[PBEsol] Zn5S3Se2 in R3m, (11-20) surface, 7.7 Å film: surface energy = 0.42 J m⁻²
[PET-OMat-S (machine-learned potential)] Li4SSe in No. 166, (11-20) face, film thickness 8.3 Å: surface energy = 0.44 J m⁻²
[PBE] Pb3C2Ge in No. 156, (11-20) face, film thickness 8.0 Å: surface energy = 0.46 J m⁻²
[PBE] Hf2Ti2CN in No. 65, (010) face, film thickness 3.8 Å: surface energy = 2.37 J m⁻²
[r2SCAN] rutile SnO2 in No. 136, (110) face, film thickness 13.5 Å (remark: doubtful: it includes the strain energy of another functional's geometry): surface energy = 1.35 J m⁻²
[LDA] InCu3O2 in No. 166, (0001) face, film thickness 9.7 Å (remark: doubtful: it includes the strain energy of another functional's geometry): surface energy = 0.27 J m⁻²
[PET-MAD-S 1.6+D3(BJ) (machine-learned potential)] Sb2STe2 in No. 12, (010) face, film thickness 8.3 Å: surface energy = 0.28 J m⁻²
[PET-MAD-S 1.6 (machine-learned potential)] SnSi3CGe3 in No. 8, (010) face, film thickness 9.6 Å: surface energy = 1.23 J m⁻²
[SevenNet-l3i5+D3(BJ) (machine-learned potential)] Bi3SbSeTe5 in Cm, (010) surface, 6.5 Å film (remark: doubtful: the cell's symmetry or starting geometry may have kept it from a lower structure): surface energy = 0.48 J m⁻²
[PBE] MnFeSe2 in P-3m1, (11-20) surface, 5.7 Å film: surface energy = 0.62 J m⁻²
[PBEsol+D3] InGaAlAs3 in No. 156, (11-20) face, film thickness 6.2 Å (remark: doubtful: it includes the strain energy of another functional's geometry): surface energy = 0.83 J m⁻²
[PBE] Ga2AlAs2Sb in No. 156, (11-20) face, film thickness 6.3 Å: surface energy = 0.55 J m⁻²
[PBE] Ti4CN in No. 12, (100) face, film thickness 13.4 Å: surface energy = 1.96 J m⁻²
[MACE-MPA-0 (machine-learned potential)] Te in No. 221, (111) face, film thickness 10.9 Å: surface energy = 0.26 J m⁻²
[r²SCAN+rVV10] ZrRuNiSi2 in No. 119, (100) face, film thickness 5.8 Å (remark: doubtful: it includes the strain energy of another functional's geometry): surface energy = 2.72 J m⁻²
[PBEsol] Si2CGe in No. 8, (010) face, film thickness 6.8 Å: surface energy = 1.20 J m⁻²
[PBE] epsilon-Ti2N in P42/mnm, (001) surface, 4.5 Å film: surface energy = 2.61 J m⁻²
[WC] SnGeTe2 in No. 123, (110) face, film thickness 15.3 Å: surface energy = 0.28 J m⁻²
[PBE] Ta2ZrN3 in No. 189, (10-10) face, film thickness 9.2 Å: surface energy = 2.78 J m⁻²
[MEAM (force field)] MnFe in No. 221, (110) face, film thickness 5.8 Å: surface energy = 1.86 J m⁻²
[r2SCAN] Na3BiO4 in No. 121, (100) face, film thickness 5.2 Å: surface energy = 0.74 J m⁻²
[LDA] MgZn2S3 in Cm, (010) surface, 17.2 Å film: surface energy = 0.68 J m⁻²
[vdW-DF-cx] LuNaSSe in No. 109, (110) face, film thickness 11.9 Å (remark: doubtful: it includes the strain energy of another functional's geometry): surface energy = 0.83 J m⁻²
[PBE] WMo2Si6 in No. 21, (001) face, film thickness 6.6 Å (remark: doubtful: it includes the strain energy of another functional's geometry): surface energy = 2.04 J m⁻²
[vdW-DF-cx] K2S in No. 225, (111) face, film thickness 16.6 Å (remark: doubtful: it includes the strain energy of another functional's geometry): surface energy = 0.27 J m⁻²
[SevenNet-0 (machine-learned potential)] tetragonal ZrO2, (100) face, film thickness 9.1 Å: surface energy = 1.24 J m⁻²; vs lab value: ZrO2 (tetragonal, P42/nmc): mean surface energy 0.9 J/m² (nanostructure, surface enthalpy, nanocrystalline samples, area from XRD crystallite size, oxide melt solution calorimetry)
[SCAN] Mo, (111) face, film thickness 5.4 Å (remark: doubtful: it includes the strain energy of another functional's geometry): surface energy = 3.31 J m⁻²; vs lab value: Mo (Im-3m): mean surface energy 1.96 J/m² (at melting point)
[SevenNet-l3i5 (machine-learned potential)] wurtzite HgTe, (10-10) face, film thickness 8.0 Å: surface energy = 0.07 J m⁻²
[PBE] PdNi5 in No. 12, (100) face, film thickness 15.1 Å (remark: doubtful: it includes the strain energy of another functional's geometry): surface energy = 2.43 J m⁻²
[EAM (force field)] AlCu in R-3m, (10-11) surface, 7.2 Å film: surface energy = 1.31 J m⁻²
[PET-OMAD-S (machine-learned potential)] monoclinic Li2CO3, (001) face, film thickness 8.4 Å: surface energy = 0.20 J m⁻²
[PBEsol] B1 LuS, (110) face, film thickness 7.5 Å: surface energy = 1.21 J m⁻²